Compound	Space group	System	Method	Result
Be5ZnO6	Cm	neutral Be vacancy (site 5 of 5), 36-atom cell	r²SCAN	calculated largest E_g near the Fermi energy 5.061 eV; calculated HOMO-LUMO energy gap ΔE_HL 0.000 eV
ordered Sc0.5In0.25Al0.25N(11-20) surface	P3m1	8.7 Å thin film	GGA-PBE	ionisation energy 4.39 eV